Calculated properties

GaZr₂ (I4/mcm, tetragonal) | DFT (r2SCAN) | abs(CQ) for Ga 30.9 MHz | frequency of the uppermost Ga NQR line 15.5 MHz
Au₂Ca₃Ge₄Pd₂ (Immm, orthorhombic) | DFT (r2SCAN) | mean net atomic charge of Ca from Bader analysis 1.46 e | mean net atomic charge of Pd from Bader analysis -0.62 e | mean net atomic charge of Au from Bader analysis -1.12 e | mean net atomic charge of Ge from Bader analysis -0.22 e
AcCs₃Te₆Th₂ (C2/m, monoclinic) | r²SCAN+rVV10 | actinium electric field gradient (Vzz) 4.88 ×10²¹ V/m² | Ac quadrupolar asymmetry parameter ηQ 0.14 | thorium electric field gradient (Vzz) -1.46 ×10²¹ V/m² | Th quadrupolar asymmetry parameter ηQ 0.29 | abs(CQ) for Th 110 MHz | frequency of the uppermost Th NQR line 32.5 MHz
C18H32N8O6PtS4 (P-1) | r²SCAN+rVV10 shifted to the HSE06 gap | static index of refraction (electronic only) 1.98 | optical permittivity ε_opt 3.94 | long-wavelength refractive-index anisotropy 0.402 | Δn at 589 nm 1.543 | optical absorption edge at 1 μm⁻¹ (direct transitions only) 2.00 eV | calculated offset of the absorption onset above the band gap 0.01 eV
AgBaSn₂ (Cmcm, orthorhombic) | DFT (r2SCAN) | absorptive part of the interband relative permittivity at 3 eV 12 | absorptive part of the interband relative permittivity at 5 eV 5.7
Ni3Mo2O8(SeO3) (P-1) | r²SCAN+U | opposite-spin valence band edge below the VBM 0.29 eV | spin splitting between the conduction band edges 0.10 eV
vanadium antimonate (P2₁/c, monoclinic) | DFT (r2SCAN) | distance to the convex hull 0.0 meV/atom | atomisation energy per atom 5.17 eV/atom | calculated density 5.95 g/cc | E_form (SOC) -2.067 eV/atom; vs measured: VSbO4 (P42/mnm): density 5980 kg/m³
CsMnS₂ (C2/m, monoclinic) | DFT (r2SCAN) | mean atomic spin moment of manganese including its induced spin density 3.61 Bohr magnetons
Fe₂Ga₂PtRhTi₂ (P4̄m2, tetragonal) | DFT (r2SCAN) | average volume per atom 14 Å³/atom
Ca2Zn3Al5 (P-4m2) | DFT (r2SCAN) | heat of formation -0.3 eV/atom
AlLi₂O₄Rh (C2/m, monoclinic) | DFT (r2SCAN) | nearest-neighbour Al–O distance 1.91 Å | nearest-neighbour Rh–O distance 2.05 Å | nearest-neighbour Li–O distance 2.10 Å
Ta₃W (Cmcm, orthorhombic) | DFT (r2SCAN) | C_abs/V of a small sphere in water (400–700 nm) 15 μm²/μm³ | C_abs/V of a small sphere in water (700–1350 nm) 5.7 μm²/μm³
V3Ru (Immm) | DFT (r2SCAN) | absorptive part of the interband relative permittivity at 0.5 eV 66 | absorptive part of the interband relative permittivity at 0.75 eV 51 | absorptive part of the interband relative permittivity at 1 eV 45 | absorptive part of the interband relative permittivity at 1.25 eV 40 | absorptive part of the interband relative permittivity at 1.5 eV 39 | absorptive part of the interband relative permittivity at 2 eV 34
Na3TcN3 (P21/c) | DFT (r2SCAN) | mean net atomic charge of Na from Bader analysis 0.85 e | mean net atomic charge of Tc from Bader analysis 1.63 e | mean net atomic charge of N from Bader analysis -1.40 e
C₁₅H₉N (Fdd2, orthorhombic) | r²SCAN+rVV10 shifted to the HSE06 gap | refractive index n along [100] at λ = 589 nm 1.54 | refractive index along the b axis at 589 nm 1.90 | refractive index for 589 nm light polarised parallel to the c-axis 2.88
RuRh5Al6 (Immm) | DFT (r2SCAN) | ħω_p (intraband, unscreened) 4.40 eV | minimum unscreened plasma energy over polarizations 4.33 eV | lowest plasmon energy ħω_pl 19.96 eV | solar absorptivity of the opaque material 48 % | VLT (10 nm film) 28 % | spectral extent of optical hyperbolicity 0.00 eV
AlMg₂Zr (P4/mmm, tetragonal) | DFT (r2SCAN) | average volume per atom 20 Å³/atom
AlBaGaTe₄ (P4/nbm, tetragonal) | r²SCAN+rVV10 | G 15.5 GPa | Young's modulus (Y) 38.8 GPa | lateral contraction ratio ν 0.25 | calculated density 5.08 g/cc | bulk modulus −V(∂P/∂V) 25.7 GPa | universal anisotropy index A^U 0.22
BiAsO3 (P21/c) | r²SCAN+rVV10 | bismuth 6s occupation number per atom 1.8 | mean energy of the filled bismuth 6s states measured from the valence band edge -8.77 eV | bismuth 6p occupation number per atom 1.4 | mean energy of the filled bismuth 6p states measured from the valence band edge -4.06 eV | arsenic 4s occupation number per atom 1.3 | mean energy of the filled arsenic 4s states measured from the valence band edge -7.28 eV
Au₃Ga₄La₂Sn (P4̄m2, tetragonal) | DFT (r2SCAN) | heat of formation -0.7 eV/atom
Gd₂S₅Sn (Pbam, orthorhombic) | DFT (r2SCAN) | net magnetic moment μ 0.0 μ_B/atom
C₁₅H₁₂N₂O₂ (P1̄, triclinic) | r²SCAN+rVV10 | mean atoms-in-molecules (AIM) basin volume for C 9.7 Å³ | mean atoms-in-molecules (AIM) basin volume for H 6.4 Å³ | mean atoms-in-molecules (AIM) basin volume for O 18.2 Å³ | mean atoms-in-molecules (AIM) basin volume for N 13.7 Å³
N₁₀Si₇Sn (Pc, monoclinic) | DFT (r2SCAN) | effective mass mn* for electrons 13° away from the a axis 0.63 m0 | electron mass parallel to the b-axis 0.88 m0 | electron effective mass along a direction 13° from the reciprocal axis c* 1.2 m0
GaGe₂La₂ (C2/m, monoclinic) | DFT (r2SCAN) | C_abs/V of a small sphere in water (400–700 nm) 13 μm²/μm³ | C_abs/V of a small sphere in water (700–1350 nm) 5.2 μm²/μm³
Ba₂MnO₆Rh (Fm3̄m, cubic) | hybrid DFT (HSE06) | largest sphere-integrated Mn moment magnitude 3.23 Bohr magnetons | largest sphere-integrated Rh moment magnitude 1.20 Bohr magnetons | largest sphere-integrated O moment magnitude 0.11 Bohr magnetons
C40H18F10O8 (P-1) | r²SCAN+rVV10 | nearest-neighbour C–H distance 1.08 Å | closest C–C contact distance 1.21 Å | nearest-neighbour C–O distance 1.21 Å | nearest-neighbour C–F distance 1.33 Å
RbCuPaS3 (Cmcm) | r²SCAN+rVV10 shifted to the HSE06 gap | refractive index n along [100] at λ = 589 nm 2.64 | refractive index along the b axis at 589 nm 2.23 | refractive index for 589 nm light polarised parallel to the c-axis 2.65
monoclinic tridymite (silica) (Cc, monoclinic) | DFT (r2SCAN) | energy separation ΔE to the next valence band 0.00 eV
AgF₆Ra₂ (Cmce, orthorhombic) | hybrid DFT (HSE06) | calculated lowest direct bandgap 2.91 eV | calculated band gap in the presence of spin-orbit coupling 2.69 eV
Al₃CoZr₂ (R3̄m, rhombohedral) | DFT (r2SCAN) | zirconium 4d occupation number per atom 3.1 | DOS-weighted average of E − EF over occupied Zr 4d states -1.65 eV | cobalt 3d occupation number per atom 7.8 | DOS-weighted average of E − EF over occupied Co 3d states -2.20 eV | aluminum 3p occupation number per atom 2.4 | DOS-weighted average of E − EF over occupied Al 3p states -3.15 eV
C₁₂H₁₂CoS (C2, monoclinic) | hybrid DFT (HSE06) | calculated lowest direct bandgap 2.26 eV | calculated band gap in the presence of spin-orbit coupling 2.17 eV
vanadium arsenide (I4₁md, tetragonal) | DFT (r2SCAN) | V-3d N(EF) per eV per V atom 0.36 | As-4s N(EF) per eV per As atom 0.001 | As-4p N(EF) per eV per As atom 0.026